Calculated properties

formula & symmetry & case & functional & volume [Å³/atom] \\
\hline
SiGe & Fmmm, No. 69 & pressure: 1 GPa & MS2 & 22.3 \\